DFT results

| formula | space group | case | theory | remark | electron affinity (EA) [eV] |
|---|---|---|---|---|---|
| nickel orthosilicate | Fd-3m | (110) surface plane, terminated by half a layer of NiO2, with NiSiO2 beneath, from the bulk band edges | HSE | - | 3.2 |
| PZT 50/50 | I4mm | (110) surface plane, ZrTiO4-terminated, with Pb2O2 beneath, from the bulk band edges | r²SCAN | - | 2.6 |
| NbO7Pr3 | Cmcm | (001) surface plane, Pr2O3-terminated, with 2 O beneath, from the bulk band edges | HSE | 4f levels left out | 0.9 |
| CrFO | Pmmn | (001) surface plane, F-terminated, with Cr beneath, from the bulk band edges | HSE | - | 4.4 |